Simulation summary

1. tungsten-doped α-Ga2O3, R-3c, with W substituting for 1.56% of the Ga atoms (6.5×10²⁰ /cm³), periodic neutral impurities, r2SCAN lattice of the undoped host, spin-orbit coupling neglected: TASK on r2SCAN geometries (remark: not checked against measurements) band center of the minority-spin W d impurity band in the conduction band relative to E_VBM 7.24 eV, E_min − E_VBM of the minority-spin W d level in the conduction band 7.09 eV, maximum energy of the minority-spin W d level within the conduction band above the VBM 7.51 eV, occupancy of the minority-spin W d level in the conduction band 0.0 %, on-site W contribution to the minority-channel W d state in the conduction band 55 %
2. orthorhombic MgZnO2 (Pmc2₁) doped with W at 3.12% of the Mg sites, i.e. 6.6×10²⁰ W per cm³, ordered alloy, neutral dopants (periodic supercell), pristine r2SCAN lattice, site symmetry Cs, spin-orbit coupling excluded: DFT-r2SCAN (remark: not checked against measurements; another form is close in energy, and other methods may prefer it) band center of the minority-spin W d impurity band in the conduction band relative to E_VBM 4.85 eV, E_min − E_VBM of the minority-spin W d level in the conduction band 4.55 eV, maximum energy of the minority-spin W d level within the conduction band above the VBM 5.36 eV, occupancy of the minority-spin W d level in the conduction band 0.0 %, on-site W contribution to the minority-channel W d state in the conduction band 61 %